Simulation summary

1. Mg in place of Ti paired with a vacancy of O at the head-to-tail 90° domain wall on (101) in tetragonal PbTiO3, charge 0, defect at (0.5, 0.5, 0.5) and (0.5, 0.5, 0) of the non-polar parent's cell, one defect per 89 Å² of wall: r2SCAN+rVV10 shortest bond of Mg (at its best place at the wall) 1.94 Å, Bader charge of Mg (at its best place at the wall) 1.75 e, shortest bond of Mg (in its preferred domain) 1.94 Å, Bader charge of Mg (in its preferred domain) 1.75 e